Calculated properties

Calculations on the initially bare amorphous InGaZnO$_{4}$ surface at an adsorbed HBr coverage of 7.7 nm⁻² (periodic surface cell, 1.16 nm² in area) with HSE06//r2SCAN+rVV10 (remark: a rebuilt layer, which a real surface needn't reach; one patch of a glass that a learned potential made) yield a change in the vacuum level from the unmodified surface, with potentials aligned deep in the slab of 0.88 eV.
Calculations on SrO-terminated tetragonal SrTiO$_{3}$(001), hydroxylated and reconstructed, with bridging OH (two Sr each) and lattice OH, and Br in place of 1.7 OH per nm² (periodic surface cell, 1.21 nm² in area) with rev-vdW-DF2//r2SCAN+rVV10 yield a change in the vacuum level from the unmodified surface, with potentials aligned deep in the slab of 1.54 eV.
With r2SCAN+rVV10, we obtain for GaN(10$\bar{1}$0) with one F on each top Ga and one H on each top N, after 1.0 N per nm² are each replaced by 3 F (periodic surface cell, 0.99 nm² in area) (remark: a rebuilt layer, which a real surface needn't reach) a change in the vacuum level from the unmodified surface, with potentials aligned deep in the slab of 0.33 eV.
Calculations on diamond(111), with one H on each top C atom, after adsorbing 6.8 HF per nm² (0.88 nm² cell) with RPBE//r2SCAN+rVV10 (remark: a rebuilt layer, which a real surface needn't reach; r2SCAN+rVV10 missed its lab check on level shifts) yield a change in the vacuum level from the unmodified surface, with potentials aligned deep in the slab of 0.91 eV.